DFT results

compound	system	method	remark	result
H-capped InP(001)-2×2	reaction In(CH3)3(g) + H* → In(CH3)2* + CH4(g) (exchange with a surface group; the molecule's C atom bonds to the surface group's H atom, and the rest of the molecule stays on the surface) at a surface P atom, one hydrogen bonded to each dimer, in-plane cell area 1.39 nm²	ωB97M-V//r2SCAN+rVV10	not checked against measurements; includes a rearrangement after desorption	desorption energy of the gaseous product -0.38 eV
low-density non-crystalline InGaZnO₄ (mass density 5.24 g/cm³)	In atom (bonded to 5 O; 3.00 Å from the defect) at interstitial H (charge -1; as H on metal; nearest metals Ga at 1.5 Å, Zn at 2.7 Å, Ga at 2.8 Å, Ga at 3.0 Å and In at 3.0 Å)	r2SCAN	such values missed their lab check, which had only other elements; a learned potential made the glass; usually not the lowest form at this charge	quadrupole coupling C_Q of ¹¹⁵In 370 MHz; field-gradient asymmetry η 0.74
Ti(C₅H₅)Cl₃(s)	molecular crystal, space group P21/m, Z = 2 in the primitive cell	PBE0-D4//rev-vdW-DF2	the same calculation in rev-vdW-DF2 missed its lab check on differences between like compounds	static sublimation energy (no vibrations) 82.8 kJ/mol; sublimation enthalpy at 298 K 77.2 kJ/mol; D4 dispersion part of the static sublimation energy 72.1 kJ/mol
H_i close to the Si(001)–Si₃N₄ boundary	0.5 Å into the Si from interface 1, bonded to 1 N at charge +1, bonded to 2 Si at charge -1	HISS	one site in one model; one charge is only metastable; the same calculation in HSE06 missed its lab check	transition level above valence band of Si (+1/-1) 1.47 eV
pair of neutral Cr and Rb atoms in vacuum	lowest-energy electronic solution found, vs. two non-interacting atoms	scalar-relativistic ωB97M-V	not checked against measurements	interaction energy (0.6 Å apart) 853.0 eV; interaction energy (0.7 Å apart) 512.2 eV; interaction energy (0.8 Å apart) 312.4 eV; interaction energy (0.9 Å apart) 193.1 eV; interaction energy (1 Å apart) 124.1 eV; interaction energy (1.1 Å apart) 80.63 eV
interstitial O in a non-crystalline In-Ga-Zn mixed oxide (In:Ga:Zn = 4:1:1 by moles of metal)	at a site where it rests at charge 0 as a peroxide ion, with O bonded to In at 2.12 Å, In at 2.29 Å, and O bonded to Ga at 2.07 Å, In at 2.17 Å, In at 2.49 Å, Fermi level at the conduction band minimum, against ½O2	HSE06 (relaxed in HSE06)	a learned potential made the glass; not checked against measurements, and a related check on crystals missed; one site in one model; includes a lasting rearrangement of the glass	formation energy (charge -2) -0.97 eV
silicon	antimony-hydrogen pair (Sb_{Si}–Hᵢ), charge 0, C3v symmetry, local vibrational mode: the 2nd highest of 2, a bend or wag of H across its bond to Si, 2-fold degenerate	RPBE at r2SCAN's lattice	-	harmonic wavenumber (64-site cell, one k-point) 780 cm-1
corundum (aluminum oxide)	substitutional antimony on the aluminum site (Sb_{Al}), neutral defects, 1 × 10²⁰ cm⁻³, 300 K, RTA	r2SCAN + T-matrix and Boltzmann transport	this method missed its lab check; may not be converged in the phonon mesh	phonon frequency (below which 50% of the heat is carried) 5.0 THz; phonon mean free path (below which 50% of the heat is carried) 36 nm